[DFT (PBEsol)] SrBiO3 (R3): elastic constant C44 = 39.97 GPa, Poisson's ratio (Hill average) = 0.326, longitudinal speed of sound in a polycrystal = 4.506 km/s, transverse speed of sound in a polycrystal = 2.289 km/s, elastic Debye temperature = 301.0 K
[DFT (PBEsol)] SrRu2O6 (P-31m): elastic constant C44 = 38.16 GPa, Poisson's ratio (Hill average) = 0.329, longitudinal speed of sound in a polycrystal = 5.372 km/s, transverse speed of sound in a polycrystal = 2.711 km/s, elastic Debye temperature = 380.2 K
[MACE-MPA-0 (machine-learned potential)] La8As5S3 (R-3m): elastic constant C44 = 53.41 GPa, Poisson's ratio (Hill average) = 0.255, longitudinal speed of sound in a polycrystal = 4.600 km/s, transverse speed of sound in a polycrystal = 2.637 km/s, elastic Debye temperature = 287.1 K
[MACE-MPA-0 (machine-learned potential)] HfZr2TiN4 (P-6m2): elastic constant C44 = 113.4 GPa, Poisson's ratio (Hill average) = 0.253, longitudinal speed of sound in a polycrystal = 7.199 km/s, transverse speed of sound in a polycrystal = 4.141 km/s, elastic Debye temperature = 608.2 K
[SevenNet-0 (machine-learned potential)] ScPd6Sn2 (P-62m): elastic constant C44 = 19.10 GPa, Poisson's ratio (Hill average) = 0.419, longitudinal speed of sound in a polycrystal = 4.029 km/s, transverse speed of sound in a polycrystal = 1.508 km/s, elastic Debye temperature = 197.6 K
[PET-OMat-S (machine-learned potential)] Sc4InC2S (P-6m2): elastic constant C44 = 42.15 GPa, Poisson's ratio (Hill average) = 0.230, longitudinal speed of sound in a polycrystal = 6.259 km/s, transverse speed of sound in a polycrystal = 3.704 km/s, elastic Debye temperature = 473.0 K
[MACE-MPA-0 (machine-learned potential)] YZrZn2 (P4/mmm): elastic constant C44 = 50.59 GPa, Poisson's ratio (Hill average) = 0.306, longitudinal speed of sound in a polycrystal = 4.213 km/s, transverse speed of sound in a polycrystal = 2.226 km/s, elastic Debye temperature = 271.1 K
[PET-OMat-S (machine-learned potential)] NbRh2Al3 (P4/mmm): elastic constant C44 = 107.4 GPa, Poisson's ratio (Hill average) = 0.281, longitudinal speed of sound in a polycrystal = 6.269 km/s, transverse speed of sound in a polycrystal = 3.460 km/s, elastic Debye temperature = 469.1 K
[MACE-MPA-0 (machine-learned potential)] Fe7Ir (I4/mmm): elastic constant C44 = 123.7 GPa, Poisson's ratio (Hill average) = 0.309, longitudinal speed of sound in a polycrystal = 5.654 km/s, transverse speed of sound in a polycrystal = 2.975 km/s, elastic Debye temperature = 428.1 K
[MACE-MPA-0 (machine-learned potential)] YAu2In (P6_3/mmc): elastic constant C44 = 37.45 GPa, Poisson's ratio (Hill average) = 0.323, longitudinal speed of sound in a polycrystal = 3.554 km/s, transverse speed of sound in a polycrystal = 1.818 km/s, elastic Debye temperature = 215.3 K
[SevenNet-l3i5 (machine-learned potential)] Nb3Pd2 (I4/mmm): elastic constant C44 = 48.47 GPa, Poisson's ratio (Hill average) = 0.443, longitudinal speed of sound in a polycrystal = 4.752 km/s, transverse speed of sound in a polycrystal = 1.520 km/s, elastic Debye temperature = 200.7 K [observed: Nb0.6Pd0.4 (alloy, α-Mn type, I-43m): Debye temperature = 333 K]
[MACE-MPA-0 (machine-learned potential)] CaPd12Sn3 (P4/mmm): elastic constant C44 = 63.26 GPa, Poisson's ratio (Hill average) = 0.331
[MACE-MPA-0 (machine-learned potential)] Hf2RuSi2 (P4/mbm): elastic constant C44 = 120.5 GPa, Poisson's ratio (Hill average) = 0.306, longitudinal speed of sound in a polycrystal = 5.109 km/s, transverse speed of sound in a polycrystal = 2.699 km/s, elastic Debye temperature = 354.7 K
[SevenNet-l3i5 (machine-learned potential)] LaLuO3 (P6_3/mmc): elastic constant C44 = 63.76 GPa, Poisson's ratio (Hill average) = 0.305, longitudinal speed of sound in a polycrystal = 5.224 km/s, transverse speed of sound in a polycrystal = 2.767 km/s, elastic Debye temperature = 363.8 K
[EAM (force field)] Au4Ag (C2/m) (remark: doubtful): elastic constant C44 = 46.96 GPa, Poisson's ratio (Hill average) = 0.408, longitudinal speed of sound in a polycrystal = 3.348 km/s, transverse speed of sound in a polycrystal = 1.318 km/s, elastic Debye temperature = 173.5 K
[SevenNet-0 (machine-learned potential)] Sc2Rh4Pt2B (I4/mmm): elastic constant C44 = 28.68 GPa, Poisson's ratio (Hill average) = 0.406, longitudinal speed of sound in a polycrystal = 4.580 km/s, transverse speed of sound in a polycrystal = 1.819 km/s, elastic Debye temperature = 249.1 K